Formula & Symmetry & Functional & Formation energy [eV per atom] \\
\hline
Zn$_{2}$Au$_{4}$ZrY & P4/mmm, tetragonal & r2SCAN meta-GGA & -0.6 \\
Au$_{2}$Li$_{2}$RbSb$_{2}$ & R$\bar{3}$m, rhombohedral & r²SCAN+rVV10 & -0.6 \\
ZnLa$_{2}$ & C2/m, monoclinic & r2SCAN meta-GGA & -0.2 \\
Sn$_{2}$Ni$_{4}$Sr & I4/mcm, tetragonal & r2SCAN meta-GGA & -0.3 \\
Sn$_{7}$Ag$_{5}$Sr & Imm2, orthorhombic & r2SCAN meta-GGA & 0.0 \\
ordered In$_{0.5}$Al$_{0.5}$Bi & I$\bar{4}$2d, tetragonal & r²SCAN+rVV10 & 0.0 \\
Al$_{2}$ZnAu$_{4}$Ca & R$\bar{3}$m, rhombohedral & r2SCAN meta-GGA & -0.5 \\
IrPdAl2 & P4/mmm & r2SCAN meta-GGA & -0.9 \\